First-principles data

Ba2 Pb1 Zn1 (No. 225) by r²SCAN => frequency of the lowest Γ-point optical mode (negative values denote imaginary frequencies) 51.96 1/cm
KAu2PSe4 (I222) by GGA-PBEsol => atomic volume 26.9 Å³ per atom